Computed values

Calculations on the (11-20) surface of BaSrPdGa (R3m) (8.9 Å film) with MVS yield a work function of 2.73 eV.
With DFT (PBEsol), we obtain for the (100) surface plane of Mn-Pd-Au compound Mn2Pd3Au6 (C2/m) (8.6 Å thin film) a work function of 4.88 eV.